| crystal | functional | remark | result |
|---|---|---|---|
| MnSe(100) (Fm-3m)/Ba2NF(10-14) (R-3m) heterojunction | r²SCAN+rVV10 with HSE06 band edges | - | valence band offset ΔEv (positive if lower in Ba2NF) 1.25 eV; conduction band offset ΔEc (positive if lower in Ba2NF) 1.61 eV |
| Pt(111) (Fm-3m)/Ba2ZnSb2(010) (Ibam) contact | r²SCAN+rVV10 with HSE06 band edges | this method failed a lab check: a barrier's change between two metals on one substrate | electron Schottky barrier 0.249 eV; hole Schottky barrier 0.366 eV |
| YF3(010) (Pnma)/TiO2(110) (P42/mnm) heterojunction | r²SCAN+rVV10 with HSE06 band edges | - | valence band offset ΔEv (positive if lower in TiO2) -3.27 eV; conduction band offset ΔEc (positive if lower in TiO2) 3.67 eV |
| AlOCl on PtSTe | r²SCAN+rVV10 with HSE06 band edges | this method failed a lab check: barrier for holes | valence band offset ΔEv (positive if lower in AlOCl) 3.98 eV |
| ScNi2(100) (Fd-3m)/AuZn(100) (Pm-3m) junction | r²SCAN+rVV10 | - | work of separation per unit area 3.56 J m-2; shortest interfacial contact distance 2.39 Å; contact potential difference (CPD) -1.06 eV |
| Ga0.5625In0.4375As/In0.4375Al0.5Ga0.0625As0.25P0.75 heterojunction, (001) orientation, at the in-plane lattice constant of In0.375Al0.625As | HSE06 + SOC | - | conduction band offset ΔEc (positive if lower in Ga0.5625In0.4375As) 0.592 eV; valence band offset ΔEv (positive if lower in In0.4375Al0.5Ga0.0625As0.25P0.75) 0.534 eV; calculated Eg(In0.4375Ga0.5625As) 0.719 eV; calculated Eg(In0.4375Al0.5Ga0.0625As0.25P0.75) 1.84 eV |
| Pm-3m BaMoO3(100) on Fd-3m Si(100) | r²SCAN+rVV10 with HSE06 band edges | this method failed a lab check: a barrier's change between two metals on one substrate | electron Schottky barrier 0.940 eV; hole Schottky barrier 0.176 eV |
| PtP2(100) (Pa-3)/Si(110) (Fd-3m) junction, lattice match 2 | r²SCAN+rVV10 | - | work of separation per unit area 2.72 J m-2; shortest interfacial contact distance 2.28 Å; interfacial dipole energy 0.421 eV |
| Al(110) (Fm-3m)/BaMgF4(010) (Cmc21) junction, lattice match 2 | r²SCAN+rVV10 | - | shortest interfacial contact distance 1.92 Å; interfacial dipole energy 1.41 eV |
| InAs/Al0.5In0.5As heterojunction, (001) orientation, at the in-plane lattice constant of InAs | HSE06 + SOC | - | conduction band offset ΔEc (positive if lower in InAs) 0.621 eV; valence band offset ΔEv (positive if lower in Al0.5In0.5As) 0.107 eV; calculated Eg(InAs) 0.300 eV; calculated Eg(In0.5Al0.5As) 1.03 eV |
| MnIr(110) (P4/mmm)/LuNbO4(010) (C2/c) junction | r²SCAN+rVV10 | this method failed a lab check: work of separation | work of separation per unit area 1.62 J m-2 |
| Ti2AlN(0001) (P63/mmc)/LiO(0001) (P63/mmc) junction | r²SCAN+rVV10 | - | shortest interfacial contact distance 2.01 Å; interfacial dipole energy 1.99 eV |
| Ca2SnO4(010) (Pbam)/Si(111) (Fd-3m) junction | r²SCAN+rVV10 | - | work of separation per unit area 2.69 J m-2; shortest interfacial contact distance 1.64 Å; interfacial dipole energy -0.0912 eV |
| GeTe(11-20) (R3m)/PtS(112) (P42/mmc) junction, lattice match 2 | r²SCAN+rVV10 | - | work of separation per unit area 1.27 J m-2; shortest interfacial contact distance 2.37 Å; interfacial dipole energy -0.670 eV |
| IrO2(110) (P42/mnm)/Bi2Te2Se(0001) (R-3m) junction | r²SCAN+rVV10 | this method failed a lab check: work of separation | work of separation per unit area 0.720 J m-2 |
| monolayer LaOCl stacked on monolayer HgI2 | r²SCAN+rVV10 | - | E_bind 8.41 meV/Å^2; d_interlayer 3.47 Å; interface dipole potential step -0.0327 eV |